{"compound": "WSb2S", "space_group": "C2/m", "system": "(010) surface, 6.4 Å film", "method": "hybrid DFT (HSE06)", "average DOS within approximately ±0.2 eV of the Fermi level [states/eV per atom]": 0.287}
{"compound": "La6GaSb2", "space_group": "P-62m, #189", "method": "DFT (PBEsol)", "average DOS within approximately ±0.2 eV of the Fermi level [states/eV per atom]": 1.158, "G_VRH [GPa]": 20.64, "E_Hill [GPa]": 54.84, "single-crystal elastic constant C11 [GPa]": 78.93, "single-crystal elastic constant C12 [GPa]": 39.07, "single-crystal elastic constant C13 [GPa]": 42.51}
{"compound": "MgRhSb", "space_group": "F-43m, #216", "system": "(110) facet, film 10.9 angstroms in thickness", "method": "hybrid DFT (HSE06)", "average DOS within approximately ±0.2 eV of the Fermi level [states/eV per atom]": 0.556}
{"compound": "CoNiTe4", "space_group": "C2/m, #12", "system": "(010) facet, film 7.7 angstroms in thickness", "method": "rMS-RPBEl", "average DOS within approximately ±0.2 eV of the Fermi level [states/eV per atom]": 0.495}
{"compound": "CaCu2GaGe", "space_group": "Imm2", "system": "(100) surface, 12.0 Å film", "method": "TM", "average DOS within approximately ±0.2 eV of the Fermi level [states/eV per atom]": 0.358}
{"compound": "Sc5Pd4Au", "space_group": "P4/mmm", "method": "hybrid DFT (HSE06)", "average DOS within approximately ±0.2 eV of the Fermi level [states/eV per atom]": 0.516}
{"compound": "V3Rh7", "space_group": "C2/m, #12", "system": "(100) facet, film 13.3 angstroms in thickness", "method": "DFT (r2SCAN)", "average DOS within approximately ±0.2 eV of the Fermi level [states/eV per atom]": 0.855}
{"compound": "AgCuNiSn", "space_group": "Ama2", "system": "(010) surface, 4.5 Å film", "method": "HSEsol", "average DOS within approximately ±0.2 eV of the Fermi level [states/eV per atom]": 0.305}